Task: estimate the DFT-r2SCAN result for orthorhombic Ca₆PdAu₅(010) surface [Cmmm] (22.6 Å slab).
Answer: E_vac − EF 2.86 eV

Q: What does DFT (LDA) give for Si substituting for Ga (site 1 of 3) in In3Ga3P5As [Pm] (1 in 6) (remark: doubtful: it includes the strain energy of another functional's geometry)?
A: The substitution energy E_sub is 1.14 eV.

Task: estimate the OFR2 result for trigonal ZrNi₃Zn₂ [P3̄m1].
Answer: average DOS within approximately ±0.4 eV of the Fermi level 0.635 states/eV per atom

Q: What does LDA (VWN) give for trigonal Co₇Ni₂Cu [P3m1]?
A: The average DOS within approximately ±0.4 eV of the Fermi level is 1.018 states/eV per atom, the spin polarization near EF is -50.47 % and the largest local magnetic moment (spin contribution) is 1.610 Bohr magnetons.

Task: estimate the DFT-r2SCAN result for hexagonal ZrCoGa(101̄0) surface [P6̄2m] (13.9 Å slab).
Answer: average DOS within approximately ±0.2 eV of the Fermi level 0.747 states/eV per atom

Q: What does DFT-r2SCAN give for cubic HfNbMnCo(110) surface [F4̄3m] (6.5 Å slab)?
A: The average nearest-neighbor distance ⟨dNN⟩ is 2.613 angstrom, the slab thickness d between the centres of the outermost atoms is 4.594 angstrom and the separation of the closest pair of atoms is 2.524 angstrom.

Q: What does MACE-MPA-0 (machine-learned potential) give for substitutional Ga on the Si site in hexagonal La₂RhSi₃ [P6/mmm] (sublattice concentration 1/12)?
A: The substitution energy E_sub is 0.46 eV.

Q: What does DFT-HSE06 give for the (100) surface of MnAu2Ag [I-4m2] (4.0 Å film)?
A: The largest local magnetic moment (spin contribution) is 4.648 Bohr magnetons.

Q: What does rMS-RPBEl give for orthorhombic Cs₂SnBrI₃ [Immm]?
A: The hole effective mass mh* harmonically averaged over directions is 0.152 mₑ.

Q: What does DFT-HSE06 give for orthorhombic WIr₂Al₈(001) surface [Immm] (5.5 Å slab)?
A: The E_vac − EF is 4.50 eV.

Task: estimate the rev-vdW-DF2 result for GaAlSe3 [Cmc21].
Answer: E_form -0.64 eV per atom

Q: What does DFT-PBEsol give for tetragonal RhNi₄(110) surface [I4/mmm] (5.4 Å slab)?
A: The surface energy σ is 2.57 J/m^2.

Q: What does DFT-HSE06 give for cubic Mg₇CdSi₄ [P4̄3m] (remark: doubtful: it includes the strain energy of another functional's geometry)?
A: The ΔE_mix vs. Fm3̄m Mg₂Si and Fm3̄m Cd₂Si is -6.532 meV/atom.

In the lab, bulk CuInS2 (chalcopyrite, I-42d) shows a band gap of 1.5 eV.
Task: estimate the DFT-HSE06 result for the (100) surface of CuInS2 [Pnma] (19.2 Å film).
Answer: calculated band-gap energy 1.65 eV

Q: What does DFT-r2SCAN give for Mg2Cd6TeSSe6 [P1]?
A: The hole effective mass mh* harmonically averaged over directions is 0.413 mₑ and the ΔE_mix vs. Cm MgCd₃SSe₃ and Cm MgCd₃TeSe₃ is 1.081 meV/atom.

Task: estimate the v2-sregTM result for cubic IrNiSi [F4̄3m].
Answer: average DOS within approximately ±0.2 eV of the Fermi level 0.409 states/eV per atom and Fermi velocity averaged over the Fermi surface 7.070 10⁵ m/s